Calculations on a neutral Pt vacancy (V_Pt) in Ta3Pt (space group Pm-3n) (supercell size: 32 atoms, chemical potential limit: Ta-rich) with DFT-r2SCAN yield an E_f of 3.35 eV. Calculations on a neutral Al interstitial in In3AlP2As2 (space group P3m1) (32-atom cell, from the pure elements) with WC (remark: doubtful: it includes the strain energy of another functional's geometry) yield an E_f of 1.94 eV. Calculations on a neutral C-on-Ti antisite in TiNbCAs (space group P-3m1) (32-atom cell, from the pure elements) with optB88-vdW (remark: doubtful: it includes the strain energy of another functional's geometry) yield an E_f of 7.08 eV. With DFT-r2SCAN, we obtain for neutral Sb on the Bi site (Sb_Bi) in BaZnBiSb (space group C2/m) (32-site supercell, all Δμ = 0 relative to the elemental phases) an E_f of -0.12 eV. With SCAN, we obtain for a neutral O vacancy (site 1 of 3) in a sheet of PdN2O6 (36-atom cell, from the pure elements) (remark: doubtful: it includes the strain energy of another functional's geometry) an E_f of 0.70 eV. Calculations on neutral Mo on the W site (Mo_W) in ordered W0.25Mo0.75 (space group Pm-3n) (supercell size: 32 atoms, chemical potential limit: W-rich) with BEEF-vdW (remark: doubtful: it includes the strain energy of another functional's geometry) yield an E_f of -0.10 eV. Calculations on a neutral Ni vacancy (V_Ni) in Pd4NiAlP (space group P4/mmm) (28-site supercell, all Δμ = 0 relative to the elemental phases) with DFT-PBEsol yield an E_f of 0.98 eV. With r2SCAN+rVV10, we obtain for a neutral O vacancy (V_O) (next to 1 Ca and 3 In) in CaInO2Cl (space group C2/m) (30-site supercell, all Δμ = 0 relative to the elemental phases) an E_f of 4.48 eV. With MS-PBEl, we obtain for neutral Sn on the Te site (Sn_Te) (next to 2 Hg, 1 Pb and 3 Sn) in Pb2Sn3HgTe6 (space group P-1) (36-site supercell, all Δμ = 0 relative to the elemental phases) (remark: doubtful: it includes the strain energy of another functional's geometry) an E_f of 0.68 eV. Calculations on a neutral Al vacancy (site 1 of 3) in Ga4Al3As6Sb (space group Cm) (56-atom cell, from the pure elements) with DFT-r2SCAN (remark: doubtful) yield an E_f of 3.32 eV. Calculations on neutral F in an interstitial position (F_i) in ordered AlP0.8As0.2 (space group Cm) (50-site supercell, all Δμ = 0 relative to the elemental phases) with r2SCAN+D4 yield an E_f of -2.11 eV. Calculations on a neutral Se vacancy (V_Se) (site 1 of 5) in a sheet of TiSn4Se10 (30-site supercell, all Δμ = 0 relative to the elemental phases) with r2SCAN+rVV10 yield an E_f of 1.25 eV. With r2SCAN+D4, we obtain for a neutral native Hg interstitial (Hg_i) in ordered HgS0.5Se0.5 (space group I-42d) (32-site supercell, all Δμ = 0 relative to the elemental phases) an E_f of 1.49 eV. Calculations on neutral Ca on the Au site (Ca_Au) in Ca2PtAu (space group Amm2) (24-site supercell, all Δμ = 0 relative to the elemental phases) with PET-OMAD-S (machine-learned potential) yield an E_f of 2.15 eV. With PET-MAD-S 1.6 (machine-learned potential), we obtain for a neutral Au vacancy (V_Au) (next to 6 Au, 2 Ga and 4 Y) in Y3Au7Ga4 (space group P-1) (28-site supercell, all Δμ = 0 relative to the elemental phases) (remark: doubtful: a label or description may not fit the structure that was computed) an E_f of 0.76 eV. Calculations on a neutral Au vacancy in Nb6RhAu (space group Pm-3) (32-atom cell, from the pure elements) with DFT-r2SCAN yield an E_f of 3.68 eV. With r2SCAN+D3(BJ), we obtain for a neutral Te vacancy (V_Te) (site 2 of 3) in InGa3Te3S (space group P3m1) (32-site supercell, all Δμ = 0 relative to the elemental phases) (remark: doubtful: it includes the strain energy of another functional's geometry) an E_f of 2.93 eV. Calculations on neutral Sb on the Rh site (Sb_Rh) (4-fold site) in La2MnRh3Sb4 (space group P-4m2) (30-site supercell, all Δμ = 0 relative to the elemental phases) with rev-vdW-DF2 (remark: doubtful: it includes the strain energy of another functional's geometry) yield an E_f of 2.37 eV. With r2SCAN+D3(BJ)-ATM, we obtain for a neutral Se vacancy (V_Se) (site 1 of 3) in Sc6BSe5 (space group C2/m) (36-site supercell, all Δμ = 0 relative to the elemental phases) an E_f of 4.53 eV. With DFT-r2SCAN, we obtain for neutral Xe in an interstitial position (Xe_i) in BaMnZnF6 (space group P312) (27-site supercell, all Δμ = 0 relative to the elemental phases) an E_f of 2.25 eV. With TM, we obtain for a neutral O vacancy (Vac_O) in Ta2VO6 (space group P-31m) (27-site supercell, all Δμ = 0 relative to the elemental phases) (remark: doubtful: the cell isn't fully relaxed) an E_f of 6.20 eV. With DFT-r2SCAN, we obtain for neutral Zn on the Cd site (Zn_Cd) in CdZn2SSe2 (space group I-4m2) (30-site supercell, all Δμ = 0 relative to the elemental phases) an E_f of -0.20 eV. With DFT-HSE06, we obtain for a neutral La vacancy (V_La) in CaLaY2Ru (space group P4/mmm) (30-site supercell, all Δμ = 0 relative to the elemental phases) (remark: doubtful: it includes the strain energy of another functional's geometry) an E_f of 2.41 eV. With rev-vdW-DF2, we obtain for a neutral Pt vacancy (V_Pt) in BaPtSn3 (space group I4mm) (25-site supercell, all Δμ = 0 relative to the elemental phases) (remark: doubtful: it includes the strain energy of another functional's geometry) an E_f of 1.48 eV.